AlN, Ga–Mg defect pair (Ga_Al–Mg_Al), charge 0, spin 1/2, about Cs symmetry, nucleus: Al with 4 N at 1.88 to 1.89 Å, 2.89 Å from the atom with the most spin by r2SCAN on HSE06 geometries (remark: the isotropic part lacks core polarization) → isotropic ²⁷Al hyperfine coupling a 2.23 MHz, axial ²⁷Al hyperfine coupling b (A∥ = a + 2b) 0.38 MHz
α-Al2O3 (R-3c, #167), Ge–Mg defect pair (Ge_Al–Mg_Al), charge +1, spin 1/2, about C1 symmetry, nucleus: Al with 6 O at 1.79 to 2.22 Å, 2.22 Å from the atom with the most spin by PBEsol on HSE06 geometries (remark: HSE06, which gave the structure, may spread the hole too far; the isotropic part lacks core polarization) → isotropic ²⁷Al hyperfine coupling a -9.28 MHz, axial ²⁷Al hyperfine coupling b (A∥ = a + 2b) 0.87 MHz
cubic Y2O3 (Ia-3), Al on Y's site next to N on O's site, charge +2, spin 1/2, on the Y site with 6 O at a mean 2.28 Å, about C1 symmetry, nucleus: Al with 3 O at 1.78 to 1.81 Å and 1 N at 1.92 Å, part of the defect, 1.92 Å from the atom with the most spin by r2SCAN on HSE06 geometries (remark: the isotropic part lacks core polarization) → isotropic ²⁷Al hyperfine coupling a -28.9 MHz, axial ²⁷Al hyperfine coupling b (A∥ = a + 2b) -0.54 MHz